HSE06 predicts that ruthenium incorporated on the calcium sublattice in cubic CaF2 in No. 225 (remark: this charge state isn't settled) has a distance from the Ru atom to its nearest neighbour, F (charge +1) of 2.05 Å, a displacement of the Ru atom from the lattice site (charge +1) of 0.00 Å, a distance from the Ru atom to its nearest neighbour, F (charge 0) of 2.36 Å, a displacement of the Ru atom from the lattice site (charge 0) of 0.00 Å, a distance from the Ru atom to its nearest neighbour, F (charge -1) of 2.09 Å and a displacement of the Ru atom from the lattice site (charge -1) of 1.33 Å.
r2SCAN gives interstitial Ru in α-AlF3 in R-3c a distance from the Ru atom to its nearest neighbour, F (charge +2) of 2.04 Å, a distance from the Ru atom to its nearest neighbour, F (charge +1) of 2.22 Å, a distance from the Ru atom to its nearest neighbour, F (charge 0) of 2.04 Å, a distance from the Ru atom to its nearest neighbour, F (charge -1) of 2.09 Å and a distance from the Ru atom to its nearest neighbour, F (charge -2) of 2.07 Å.